cleavage of the Si–Ge bond by HF in water for the Si(GeH₃)(OH)₂-GeH₃ cluster model of SiGe, no explicit water beyond the model, etchant concentration 1 mol·L⁻¹, direct mechanism, no adduct formed | r2SCAN-D4/SMD//B3LYP-D4 (remark: this method missed its lab check; the change with temperature is unreliable; ωB97M-V's barriers for Ge and SiGe are far above those from measured etch rates) | log10 of the per-bond transition state theory rate in s⁻¹ at 80 °C in 1 M etchant: -8.2
amorphous In-Ga-Zn oxide (In:Ga:Zn = 3:2:1), O atom (bonded to 1 In, 1 Ga and 1 Zn; to 2 Ga and 1 Zn without the defect; 2.89 Å from the defect) at an O vacancy with one H 2.3 Å away (charge -1; as H on metal; the missing O was bonded to 2 In and 2 Ga; the metals nearest to the vacant site are In at 1.8 Å, Ga at 2.2 Å, In at 2.4 Å, Ga at 2.4 Å and In at 2.8 Å) | LAK on r2SCAN geometries (remark: such values missed their lab check; a learned potential made the glass; metals trap two of the electrons, and in HSE06 such forms are almost never as stable as charge +1) | C_Q (e²qQ/h) of ¹⁷O: 4.17 MHz
Mg atom inserted into amorphous WO₃, q = +2, ensemble mean over amorphous models, lowest-energy site in each | DFT-r2SCAN (remark: this method missed its lab check; a learned potential made the glass) | distance between Mg and the closest atom: 1.96 Å
MgAl₂O₄ spinel (Fd-3m, no. 227), Nb-on-Mg substitution (NbMg) | DFT-r2SCAN (remark: may be far off, from a poor partition) | Bader charge of the Nb atom in charge state +3: 2.79 e | Bader charge of the Nb atom in charge state +2: 2.42 e | Bader charge of the Nb atom in charge state +1: 1.99 e | Bader charge of the Nb atom in charge state 0: 1.45 e | Bader charge of the Nb atom in charge state -2: 0.56 e
non-crystalline In-Zn oxide of metal composition In:Zn = 1:2, Zn atom (neighbours O at 1.90, 1.92 and 1.96 Å; nearest metal Zn at 2.91 Å; 2.24 Å from the defect) at an O vacancy (charge +2; the missing O was bonded to 2 In and 2 Zn; nearest metals In at 2.2 Å, Zn at 2.2 Å, In at 2.3 Å, Zn at 2.8 Å and Zn at 3.4 Å) | HSE06 on r2SCAN geometries (remark: such values missed their lab check; a learned potential made the glass) | ⁶⁷Zn NMR quadrupolar coupling parameter C_Q: 50.2 MHz | electric field gradient asymmetry parameter: 0.48
Pd(111) with 1.0×10¹⁴ Br/cm² on its terrace, etch step *Pd + *Br → PdBr(g) (the Pd is an adatom, and takes Br from the terrace), surface area of 1.05 nm² per cell | RPBE//r2SCAN+rVV10 (remark: not checked against measurements; its electronic state is in doubt) | ΔE to the adsorbed final state, prior to desorption: 0.03 eV
V_O defect in the interface region of a-La₂O₃ on a-SiO₂, within a-La₂O₃, 5.8 Å beyond interface 2, first shell of 3 La | DFT-HSE06 (remark: one site in one model; this method missed its lab check) | A_iso(139La) of the atom with the highest spin population, q = +1: 334.5 MHz
the product complex of the gas-phase protolysis Sc(Me-amd)Cp2 + HI → Sc(Me-amd)CpI + CpH, singlet; Me-amd: N,N'-dimethylacetamidinate | PBE0-D3(BJ)//ωB97X-D3(BJ) (remark: not checked against measurements) | H − H(separated reactants) at 298 K: -57.9 kJ mol⁻¹
Si-doped BAs (F-43m, 5.7×10²⁰ cm⁻³, 1.56% of B sites substituted), neutral dopants arranged periodically, fixed undoped r2SCAN cell, without spin-orbit interaction | DFT-r2SCAN (remark: not checked against measurements) | doping-induced valence band edge shift (aligned at the host cores): -0.026 eV | valence-band-edge spectral weight after doping: 100 % | Si contribution to the valence band maximum: 0.5 % | doping-induced conduction band edge shift (aligned at the host cores): -0.069 eV | unfolded weight at the conduction band edge Ec: 99 % | Si contribution to the conduction band minimum: 2.6 %
m-HfO₂, defect pair of a Nb-on-Hf substitution and a Zr-on-Hf substitution (NbHf–ZrHf), charge -1, spin 1, about C1 symmetry, nucleus: Hf with 7 O at 2.04 to 2.26 Å, 3.41 Å from the atom with the most spin | DD-PBE0 on HSE06 geometries | N↑ − N↓ in the atom's Voronoi cell: 0.009 electrons
F-decorated V_O near the interface between the (100) face of orthorhombic Hf₀.₅Zr₀.₅O₂ and amorphous SiO₂, depth into orthorhombic Hf₀.₅Zr₀.₅O₂ from interface 1: 3.0 Å | DFT-HSE06 (remark: one site in one model; not checked against measurements) | binding energy (positive if bound) relative to interstitial F 3.5 Å into the orthorhombic Hf0.5Zr0.5O2 (Fermi level at the CBM of orthorhombic Hf0.5Zr0.5O2): -0.58 eV
decomposition of surface-bound Rh(CH₂CHCH₂)₃ to surface-bound Rh(CH₂CHCH₂)₂(CH₂CHCH) and hydrogen adatom on Rh(100) | harmonic transition-state theory on optB88-vdW//rev-vdW-DF2 (remark: the same calculation in rev-vdW-DF2 missed its lab check on barriers; a bond is so stretched that an adsorbate may be little more than its pieces; it probably has a faster way to split) | decadic logarithm of the forward rate coefficient in s⁻¹ at 200 °C: 11.2 | decadic logarithm of the forward rate coefficient in s⁻¹ at 300 °C: 11.6 | decadic logarithm of the forward rate coefficient in s⁻¹ at 400 °C: 11.8 | common logarithm of the rate constant of the back reaction in s⁻¹ per site, at 300 °C and unit coverages: 6.6
an SnS-type monolayer of SiS, second-lowest form kept from a search in a 2×2 cell, on the polar form's lattice, space group Pc | r2SCAN+rVV10 (remark: not checked against measurements; the gap closes away from the polar form, so it's sensitive to the k-mesh; the gap closes, so it's sensitive to the k-mesh; only roughly relaxed, and may have returned to the polar or another known form) | E − E_polar: -392.00 meV per 4-atom cell
amorphous In-Ga oxide (In:Ga = 2:1), In atom (bonded to 7 O; to 6 O without the defect; 3.81 Å from the defect) at interstitial H (charge +1; as a hydroxyl; nearest metals Ga at 2.5 Å, In at 2.7 Å, In at 2.8 Å, Ga at 3.1 Å and In at 3.1 Å) | HSE06 on r2SCAN geometries (remark: such values missed their lab check, which had only other elements; a learned potential made the glass; includes a lasting rearrangement of the glass) | ¹¹⁵In NMR quadrupolar coupling parameter C_Q: 155 MHz
interstitial oxygen in amorphous gallium zinc oxide (Ga:Zn = 1:5), site where the 0 charge state forms a peroxide anion, one O coordinated to three Zn at 2.02, 2.03 and 2.10 Å, the other to two Zn at 1.96 and 2.16 Å | DFT-HSE06 (remark: a learned potential made the glass; not checked against measurements, and a related check on crystals missed; a single hole may be bound too weakly; one site in one model; includes a lasting rearrangement of the glass) | (0/-) charge transition level below the CBM: 0.66 eV | (0/-) charge transition level above the VBM: 1.81 eV
Ta (P4₂/mnm, no. 136), H interstitial migration, excluding tunneling effects, slowest principal axis of D, little anisotropy | PBEsol + harmonic transition-state theory on rescaled r2SCAN geometries and vibrations (remark: the same calculation in r2SCAN missed its lab check on activation energies) | log₁₀ D (D in m²/s) at 100 °C: -13.3 | log₁₀ D (D in m²/s) at 400 °C: -10.0 | log₁₀ D (D in m²/s) at 800 °C: -8.6 | activation energy for diffusion from the Arrhenius slope at 400 °C: 0.52 eV | log10 of the diffusion pre-exponential factor D0 (m²/s) at 400 °C: -6.1
non-crystalline Ga₂O₃, O atom (bonded to 3 Ga; 3.83 Å from the defect) at an O vacancy holding one H (charge +1; as H on metal; the missing O was bonded to 3 Ga; nearest metals Ga at 2.0 Å, Ga at 2.0 Å, Ga at 2.2 Å, Ga at 3.1 Å and Ga at 3.3 Å) | DFT-r2SCAN (remark: such values missed their lab check; a learned potential made the glass) | C_Q (e²qQ/h) of ¹⁷O: 5.82 MHz | electric field gradient asymmetry parameter: 0.62
reaction Ru(acac)2(CO)2(g) + Al(C2H5)3(g) → RuAl(s) + 3/2 CHCCCH(g) + 3 C2H4(g) + 6 CO(g) + 7 H2(g), acac: acetylacetonate | r2SCAN+rVV10//rev-vdW-DF2 (remark: this method missed its lab check, putting depositions too far uphill) | electronic energy change of the reaction, ΔE: 18.39 eV | reaction free energy ΔG(T = 200 °C, pi = 1 bar for each gas): 5.79 eV | reaction free energy ΔG(T = 300 °C, pi = 1 bar for each gas): 3.60 eV | reaction free energy ΔG(T = 400 °C, pi = 1 bar for each gas): 1.42 eV
pristine iridium (111) substrate, C atom (in C2H6Al; bonded to 3 H and Al, and to Ir of the surface) of the adsorbed product of the step AlHMe2 → AlMe2* + H*, adsorption density 0.98 nm⁻² | PBEsol ΔSCF on r2SCAN+rVV10 geometries (remark: its lab check passed, but had no case like this; the product may have lower forms) | BE(C 1s) relative to the Fermi edge with single-line experimental calibration: 283.69 eV
a 6-atom Co cluster on θ-TaN(0001), with a full layer of NH in the places of the next N | DFT-PBEsol (remark: an idealized termination; the same calculation in r2SCAN+rVV10 missed its lab check; reactions weren't searched for, so a lower one may exist) | relative energy of the surface-bond-cleaving geometry versus the lowest-lying intact geometry: -1.64 eV
B₄C (Cm, no. 8), interstitial Pd (Pdᵢ) | DFT-HSE06 | nearest-neighbour Pd–B distance, charge state +2: 1.96 Å | nearest-neighbour Pd–B distance, charge state +1: 1.96 Å | nearest-neighbour Pd–B distance, charge state 0: 2.00 Å | nearest-neighbour Pd–B distance, charge state -2: 1.97 Å
gaseous SrF2, name: strontium difluoride | binary-encounter-Bethe (BEB) theory on G0W0 levels//ωB97X-D3(BJ) (remark: not checked against measurements) | energy of the electron-impact ionisation cross-section maximum: 90 eV
non-crystalline In-Ga oxide of metal composition In:Ga = 1:1, O atom (neighbours Ga at 1.84 Å (which has 4 O), In at 2.03 Å (6 O), In at 2.08 Å (5 O); 2.5 Å from the defect) at interstitial H (charge -1; as H on metal; nearest metals In at 1.8 Å, In at 2.2 Å, In at 2.5 Å, Ga at 3.0 Å and Ga at 3.2 Å) | r2SCAN ΔSCF (remark: not checked against measurements; a learned potential made the glass; usually not the lowest form at this charge; without the cell's charged background, about 0.2 eV higher per unit of positive charge) | O 1s core-level binding energy shift relative to the O average in the defect-free film: 0.10 eV
Y atom inserted into amorphous LaAlO₃, q = +3, ensemble mean over amorphous models, lowest-energy site in each | DFT-r2SCAN (remark: a learned potential made the glass) | Bader charge on the Y atom: 2.20 e | net magnetic moment (spin): 0.0 μ_B
reaction SiH2Cl2* → SiHCl2* + H* on Si-terminated PtSi(011) (axes b < a < c) precovered with 3.8 CH2CHCH2 per nm², in-plane cell area 1.58 nm² | optB88-vdW//rev-vdW-DF2 (remark: not checked against measurements) | reaction energy with each species adsorbed separately: -0.79 eV
the reaction Cu(hfac)(vtms)* → Cu(CF3C(O)CC(CF3)O)(vtms)* + H* on Al-terminated θ-CuAl2(001) precovered with 1.6 CH3CH(CH2)CH3 per nm², 1.83 nm² cell, hfac: hexafluoroacetylacetonate, vtms: vinyltrimethylsilane, SiC5H12 | harmonic transition-state theory on rev-vdW-DF2 (remark: this method missed its lab check on clean surfaces' barriers; the layer has a lower arrangement that the search missed; may be too fast, as any rise to the separated fragments isn't counted) | decadic logarithm of the forward rate coefficient in s⁻¹ at 200 °C: -10.2 | decadic logarithm of the forward rate coefficient in s⁻¹ at 300 °C: -6.1 | decadic logarithm of the forward rate coefficient in s⁻¹ at 400 °C: -3.2 | base-10 logarithm of the reaction probability per incident gas molecule at 300 °C, if not blocked by the layer: 0.0
rutile SnO2 (P42/mnm), Au on Sn's site, charge -1, spin 1, about D2h symmetry, nucleus: Sn with 6 O at 2.02 to 2.08 Å, 3.2 Å from the atom with the most spin, mean of 2 alike | r2SCAN on HSE06 geometries (remark: the ground state is unsure) | N↑ − N↓ in the atom's Voronoi cell: 0.002 electrons
bare (100)-oriented TiN surface, one impact of a neutral 5 eV H atom, normal incidence, on a line 1.08 Å from N at the top and 1.12 Å from Ti 0.2 Å below the top, slab at 0 K, depth measured down from the highest host atom, negative above it | r2SCAN molecular dynamics (remark: one trajectory, not a mean; leaves out the loss to the electrons, which may be larger) | depth z of the projectile 0.3 fs into the simulation: -2.61 Å | depth z of the projectile 2.2 fs into the simulation: -1.98 Å | depth z of the projectile 4.1 fs into the simulation: -1.35 Å | depth z of the projectile 6 fs into the simulation: -0.73 Å | depth z of the projectile 8.7 fs into the simulation: -0.22 Å | depth z of the projectile 11.2 fs into the simulation: -0.07 Å
a free-standing (-111) film of 6 cation layers cut from monoclinic (P21/c) Hf0.5Zr0.5O2, Hf and Zr in alternate planes, bare, doped with 1 Zn for Hf and 1 O vacancy per 44 Å² cell, dopants in the second cation layer | LDA on r2SCAN+rVV10 geometries (remark: the same calculation in r2SCAN+rVV10 missed its lab check) | segregation energy from the film center, negative if favorable: -0.507 eV per Zn
bare Ru(0001), band of the antisymmetric C-H stretch of CH3 bonded to N (2 modes per cell) at the reacting site before the step SiMe3* → SiMe2* + Me* (earlier: SiMe3(NMe2) dissociates at its bond to NMe2), 1.0 nm² cell | DFT-PBEsol (remark: such values missed their lab check in r2SCAN+rVV10) | intensity-weighted ⟨ν̃_harm⟩: 2947 1/cm
Al₃Sc (Pm-3m, no. 221), vacancy-mediated Ca diffusion, on the Al sublattice, in a pair with one Al vacancy | optB86b-vdW on r2SCAN geometries (remark: not checked against measurements; activation energies built on it missed their lab check) | barrier to long-range 3D migration: 1.30 eV | maximum saddle-point energy of the dopant-moving jumps, with the lowest dopant–vacancy pair as zero: 1.30 eV
bare bixbyite In2O3(111), recoil ejection of O from the surface, 7.03 eV recoil of the topmost O atom (3 O-In bonds to the surface) at 25° to the outward normal, random open azimuth, 1.78 nm² supercell, 0 K, one trajectory | r2SCAN molecular dynamics | kinetic energy of O along the surface normal at t = 7.05 fs: 4.61 eV | kinetic energy of O along the surface normal at t = 14.23 fs: 2.67 eV | kinetic energy of O along the surface normal at t = 25.15 fs: 1.40 eV | kinetic energy of O along the surface normal at t = 38.99 fs: 0.73 eV | kinetic energy of O along the surface normal at t = 58.45 fs: 0.43 eV